Computed values

Q: What does DFT (PBE) give for Al8 As2 N5 P1 in #1 (small pair separation)?
A: The minimum P–P separation is 3.569 Å.